Computed values

Q: What does PBEsol on rescaled r²SCAN geometries give for a freestanding 0.84-nm-thick (11-20)-oriented thin film of Al3Pd2 (P-3m1, trigonal) (number of atomic layers: 4, T: 300 K, transport axis: [0001]) (remark: not checked against measurements)?
A: The ballistic conductance per width is 6.62 G₀/nm, the ballistic conductance per cross-sectional area is 0.609 ×10¹⁵ S/m², the ratio to the bulk's ballistic conductance per area is 1.32 and the ratio to the bulk's conductivity (at the same constant relaxation time) is 1.07.

Q: What does RPBE on rescaled r²SCAN geometries give for a free-standing 1.47 nm thick (0001) film of Ta2N (P-3m1) (9 atomic layers, both faces Ta-terminated and cut 1.26 Å above the next N layer, 300 K, current along [11-20]) (remark: not checked against measurements)?
A: The ballistic conductance per width is 9.09 G₀/nm, the ballistic conductance per cross-sectional area is 0.475 ×10¹⁵ S/m², the ratio to the bulk's ballistic conductance per area is 0.699 and the ratio to the bulk's conductivity (at the same constant relaxation time) is 0.522.

Q: What does PBEsol + non-self-consistent spin-orbit coupling on rescaled r²SCAN geometries give for a freestanding 0.83-nm-thick (10-10)-oriented thin film of IrAl3 (P63/mmc, hexagonal) (thickness 7 atomic layers, two Al-terminated surfaces, T = 300 K, I ∥ [0001]) (remark: not checked against measurements)?
A: The ballistic conductance per width (Fermi level shifted by -0.2 eV) is 2.56 G₀/nm, the ballistic conductance per width (Fermi level shifted by -0.1 eV) is 1.89 G₀/nm, the ballistic conductance per width (Fermi level shifted by +0.1 eV) is 1.13 G₀/nm and the ballistic conductance per width (Fermi level shifted by +0.2 eV) is 1.77 G₀/nm.

Task: estimate the PBEsol on rescaled r²SCAN geometries result for a freestanding 0.68-nm-thick (11-20)-oriented thin film of ruthenium (P63/mmc, hexagonal) (slab of 5 atomic layers, ordered N adlayer (5 atoms/nm²) on the top surface, 300 K, transport along [1-100]) (remark: not checked against measurements; functionals differ widely on its moments).
Answer: ballistic conductance per width 5.97 G₀/nm, ballistic conductance per cross-sectional area 0.687 ×10¹⁵ S/m², ratio to the bulk's ballistic conductance per area 0.485, ratio to the bulk's conductivity (at the same constant relaxation time) 0.159 and ratio to the clean film's ballistic conductance (along the same crystal direction) 0.837

Q: What does r2SCAN give for a freestanding 1.86-nm-thick (101)-oriented thin film of Al3Ru2 (I4/mmm, tetragonal) ([010] transport at 300 K, 31-atomic-layer slab with two Al-terminated surfaces, each cleaved 0.58 Å above the underlying Al layer) (remark: not checked against measurements)?
A: The ballistic conductance per width is 12.5 G₀/nm, the ballistic conductance per cross-sectional area is 0.520 ×10¹⁵ S/m², the ratio to the bulk's ballistic conductance per area is 1.07 and the ratio to the bulk's conductivity (at the same constant relaxation time) is 0.754.

Task: estimate the PBEsol result for a freestanding 0.68-nm-thick (111)-oriented thin film of platinum (Fm-3m, cubic) (slab of 3 atomic layers, ordered O adlayer (7.5 atoms/nm²) on the top surface, 300 K, transport along [10-1]) (remark: not checked against measurements).
Answer: ballistic conductance per width 8.52 G₀/nm, ballistic conductance per cross-sectional area 0.973 ×10¹⁵ S/m², ratio to the bulk's ballistic conductance per area 0.455, ratio to the bulk's conductivity (at the same constant relaxation time) 0.274 and ratio to the clean film's ballistic conductance (along the same crystal direction) 0.509

Q: What does RPBE on rescaled r²SCAN geometries give for a freestanding 1.05-nm-thick (0001)-oriented thin film of vanadium disilicide (P6222, hexagonal) (number of atomic layers: 5, T: 300 K, transport axis: [10-10]) (remark: not checked against measurements)?
A: The ballistic conductance per width (Fermi level shifted by -0.2 eV) is 5.08 G₀/nm, the ballistic conductance per width (Fermi level shifted by -0.1 eV) is 4.54 G₀/nm, the ballistic conductance per width (Fermi level shifted by +0.1 eV) is 4.84 G₀/nm and the ballistic conductance per width (Fermi level shifted by +0.2 eV) is 5.07 G₀/nm.

Task: estimate the PBEsol on rescaled r²SCAN geometries result for a free-standing 0.69 nm thick (100) film of NbAs (I41md) (4 atomic layers, with 2.4 F atoms/nm² adsorbed in an ordered layer on the top face, 300 K, current along [010]) (remark: not checked against measurements; a slightly lower magnetic state may exist).
Answer: ballistic conductance per width (Fermi level shifted by -0.2 eV) 3.86 G₀/nm, ballistic conductance per width (Fermi level shifted by -0.1 eV) 2.97 G₀/nm, ballistic conductance per width (Fermi level shifted by +0.1 eV) 3.43 G₀/nm and ballistic conductance per width (Fermi level shifted by +0.2 eV) 3.00 G₀/nm

Q: What does RPBE on rescaled r²SCAN geometries give for a freestanding 1.28-nm-thick (0001)-oriented thin film of tungsten carbide (P-6m2, hexagonal) (9 atomic layers thick, W-terminated top and bottom, top side covered with 6.8 ordered O adatoms per nm², current in the [1-100] direction at 300 K) (remark: not checked against measurements)?
A: The ballistic conductance per width is 5.87 G₀/nm, the ballistic conductance per cross-sectional area is 0.354 ×10¹⁵ S/m², the ratio to the bulk's ballistic conductance per area is 1.29, the ratio to the bulk's conductivity (at the same constant relaxation time) is 1.28 and the ratio to the clean film's ballistic conductance (along the same crystal direction) is 0.882.

Q: What does PBEsol on rescaled r²SCAN geometries give for a freestanding 0.87-nm-thick (0001)-oriented thin film of tantalum disilicide (P6222, hexagonal) (number of atomic layers: 4, T: 300 K, transport axis: [11-20]) (remark: not checked against measurements)?
A: The ballistic conductance per width (Fermi level shifted by -0.2 eV) is 6.71 G₀/nm, the ballistic conductance per width (Fermi level shifted by -0.1 eV) is 6.52 G₀/nm, the ballistic conductance per width (Fermi level shifted by +0.1 eV) is 6.95 G₀/nm and the ballistic conductance per width (Fermi level shifted by +0.2 eV) is 6.84 G₀/nm.

Q: What does r2SCAN give for a free-standing 1.1 nm thick (100) film of CuAl2 (I4/mcm) (11 atomic layers, both faces Al-terminated and cut 1.09 Å above the next Al layer, with 3.5 N atoms/nm² adsorbed in an ordered layer on the top face, 300 K, current along [010]) (remark: not checked against measurements; partly reconstructed from the ideal cut)?
A: The ballistic conductance per width (Fermi level shifted by -0.2 eV) is 8.19 G₀/nm, the ballistic conductance per width (Fermi level shifted by -0.1 eV) is 8.87 G₀/nm, the ballistic conductance per width (Fermi level shifted by +0.1 eV) is 7.75 G₀/nm and the ballistic conductance per width (Fermi level shifted by +0.2 eV) is 7.75 G₀/nm.

Task: estimate the RPBE on rescaled r²SCAN geometries result for a free-standing 0.65 nm thick (111) film of HfN (Fm-3m) (5 atomic layers, both faces Hf-terminated, 300 K, current along [10-1]) (remark: not checked against measurements; very sensitive to the Fermi level).
Answer: ballistic conductance per width 5.18 G₀/nm, ballistic conductance per cross-sectional area 0.610 ×10¹⁵ S/m², ratio to the bulk's ballistic conductance per area 0.540, ratio to the bulk's conductivity (at the same constant relaxation time) 0.200 and share of the ballistic conductance in the majority spin channel 28 %

Task: estimate the PBEsol on rescaled r²SCAN geometries result for a freestanding 1.07-nm-thick (001)-oriented thin film of titanium disilicide (Cmcm, orthorhombic) (number of atomic layers: 6, T: 300 K, transport axis: [1-10]) (remark: not checked against measurements).
Answer: ballistic conductance per width 4.12 G₀/nm, ballistic conductance per cross-sectional area 0.300 ×10¹⁵ S/m², ratio to the bulk's ballistic conductance per area 1.19 and ratio to the bulk's conductivity (at the same constant relaxation time) 1.33

Q: What does PBEsol on rescaled r²SCAN geometries give for a freestanding 1.99-nm-thick (001)-oriented thin film of HfAl3 (I4/mmm, tetragonal) (D0_22, 9-layer slab with Al termination on both sides, T = 300 K, transport along [110]) (remark: not checked against measurements)?
A: The ballistic conductance per width is 10.2 G₀/nm, the ballistic conductance per cross-sectional area is 0.398 ×10¹⁵ S/m², the ratio to the bulk's ballistic conductance per area is 0.861 and the ratio to the bulk's conductivity (at the same constant relaxation time) is 0.617.

Task: estimate the RPBE on rescaled r²SCAN geometries result for a freestanding 0.64-nm-thick (111)-oriented thin film of triniobium aluminide (Pm-3n, cubic) (thickness 9 atomic layers, two Al-terminated surfaces, T = 300 K, I ∥ [1-21]) (remark: not checked against measurements).
Answer: ballistic conductance per width (Fermi level shifted by -0.2 eV) 3.65 G₀/nm, ballistic conductance per width (Fermi level shifted by -0.1 eV) 3.32 G₀/nm, ballistic conductance per width (Fermi level shifted by +0.1 eV) 2.43 G₀/nm and ballistic conductance per width (Fermi level shifted by +0.2 eV) 2.34 G₀/nm

Task: estimate the r2SCAN result for a free-standing 1.28 nm thick (100) film of NiSi (Pnma) (20 atomic layers, both faces Si-terminated and cut 0.87 Å above the next Ni layer, with 5.4 O atoms/nm² adsorbed in an ordered layer on the top face, 300 K, current along [001]) (remark: not checked against measurements).
Answer: ballistic conductance per width (Fermi level shifted by -0.2 eV) 5.12 G₀/nm, ballistic conductance per width (Fermi level shifted by -0.1 eV) 5.14 G₀/nm, ballistic conductance per width (Fermi level shifted by +0.1 eV) 5.01 G₀/nm and ballistic conductance per width (Fermi level shifted by +0.2 eV) 4.80 G₀/nm

Q: What does PBEsol on rescaled r²SCAN geometries give for a freestanding 1.1-nm-thick (0001)-oriented thin film of niobium disilicide (P6222, hexagonal) (number of atomic layers: 5, T: 300 K, transport axis: [10-10]) (remark: not checked against measurements)?
A: The ballistic conductance per width (Fermi level shifted by -0.2 eV) is 7.42 G₀/nm, the ballistic conductance per width (Fermi level shifted by -0.1 eV) is 7.51 G₀/nm, the ballistic conductance per width (Fermi level shifted by +0.1 eV) is 6.72 G₀/nm and the ballistic conductance per width (Fermi level shifted by +0.2 eV) is 6.63 G₀/nm.

Task: estimate the PBEsol + non-self-consistent spin-orbit coupling on rescaled r²SCAN geometries result for a freestanding 0.71-nm-thick (001)-oriented thin film of Al3Os2 (I4/mmm, tetragonal) (5 atomic layers thick, terminated on each side by Al 1.26 Å above the next Os plane before relaxation, current in the [110] direction at 300 K) (remark: not checked against measurements).
Answer: ballistic conductance per width 4.29 G₀/nm, ballistic conductance per cross-sectional area 0.469 ×10¹⁵ S/m², ratio to the bulk's ballistic conductance per area 0.847 and ratio to the bulk's conductivity (at the same constant relaxation time) 1.19

Q: What does RPBE on rescaled r²SCAN geometries give for a freestanding 0.33-nm-thick (101)-oriented thin film of diplatinum silicide (I4/mmm, tetragonal) (3 atomic layers thick, terminated on each side by Pt 0.82 Å above the next Si plane before relaxation, current in the [1-1-1] direction at 300 K) (remark: not checked against measurements)?
A: The ballistic conductance per width (Fermi level shifted by -0.2 eV) is 4.46 G₀/nm, the ballistic conductance per width (Fermi level shifted by -0.1 eV) is 4.35 G₀/nm, the ballistic conductance per width (Fermi level shifted by +0.1 eV) is 3.15 G₀/nm and the ballistic conductance per width (Fermi level shifted by +0.2 eV) is 2.57 G₀/nm.

Q: What does r2SCAN give for a freestanding 1.43-nm-thick (110)-oriented thin film of AlSc (Pm-3m, cubic) (number of atomic layers: 6, T: 300 K, transport axis: [1-10]) (remark: not checked against measurements)?
A: The ballistic conductance per width is 6.57 G₀/nm, the ballistic conductance per cross-sectional area is 0.356 ×10¹⁵ S/m², the ratio to the bulk's ballistic conductance per area is 0.920 and the ratio to the bulk's conductivity (at the same constant relaxation time) is 0.730.

Q: What does r2SCAN give for a freestanding 0.7-nm-thick (0001)-oriented thin film of titanium (P63/mmc, hexagonal) (number of atomic layers: 3, T: 300 K, transport axis: [11-20]) (remark: not checked against measurements; magnetic here, unlike the bulk, perhaps spuriously; functionals differ widely on its moments)?
A: The ballistic conductance per width (Fermi level shifted by -0.2 eV) is 8.09 G₀/nm, the ballistic conductance per width (Fermi level shifted by -0.1 eV) is 8.25 G₀/nm, the ballistic conductance per width (Fermi level shifted by +0.1 eV) is 6.95 G₀/nm and the ballistic conductance per width (Fermi level shifted by +0.2 eV) is 6.74 G₀/nm.

Q: What does PBEsol + non-self-consistent spin-orbit coupling on rescaled r²SCAN geometries give for a freestanding 1.68-nm-thick (100)-oriented thin film of platinum silicide (Pnma, orthorhombic) (24 atomic layers thick, terminated on each side by Si 0.96 Å above the next Pt plane before relaxation, current in the [010] direction at 300 K) (remark: not checked against measurements)?
A: The ballistic conductance per width (Fermi level shifted by -0.2 eV) is 8.97 G₀/nm, the ballistic conductance per width (Fermi level shifted by -0.1 eV) is 7.82 G₀/nm, the ballistic conductance per width (Fermi level shifted by +0.1 eV) is 7.06 G₀/nm and the ballistic conductance per width (Fermi level shifted by +0.2 eV) is 7.35 G₀/nm.

Task: estimate the PBEsol on rescaled r²SCAN geometries result for a freestanding 2.29-nm-thick (100)-oriented thin film of zirconium nitride (Fm-3m, cubic) (number of atomic layers: 10, T: 300 K, transport axis: [011]) (remark: not checked against measurements).
Answer: ballistic conductance per width (Fermi level shifted by -0.2 eV) 28.8 G₀/nm, ballistic conductance per width (Fermi level shifted by -0.1 eV) 29.9 G₀/nm, ballistic conductance per width (Fermi level shifted by +0.1 eV) 31.8 G₀/nm and ballistic conductance per width (Fermi level shifted by +0.2 eV) 32.2 G₀/nm

Task: estimate the r2SCAN result for a free-standing 3.12 nm thick (001) film of WSi2 (I4/mmm) (24 atomic layers, both faces Si-terminated and cut 1.29 Å above the next W layer, 300 K, current along [010]) (remark: not checked against measurements).
Answer: ballistic conductance per width (Fermi level shifted by -0.2 eV) 11.7 G₀/nm, ballistic conductance per width (Fermi level shifted by -0.1 eV) 8.61 G₀/nm, ballistic conductance per width (Fermi level shifted by +0.1 eV) 8.34 G₀/nm and ballistic conductance per width (Fermi level shifted by +0.2 eV) 8.66 G₀/nm